formula & symmetry & method & remark & energy of mixing ΔE_mix (reference states: Mg₂Ge₄S₃Se₃ and Mg₂Ge₄Te₃Se₃, both in space group Cm) [meV/atom] \\
\hline
Mg2Ge4TeS2Se3 & Cm & HSE06 hybrid DFT & doubtful: it includes the strain energy of another functional's geometry & 9.036 \\
Mg₂Ge₄Te₂SSe₃ & Cm, monoclinic & HSE06 hybrid DFT & doubtful: it includes the strain energy of another functional's geometry & -10.74 \\